## GeTiSn2O8 in R3m
WC results
remark: doubtful: it includes the strain energy of another functional's geometry
E_mix (ref. GeTi3O8 and GeSn3O8, both R3m): -19.79 meV per atom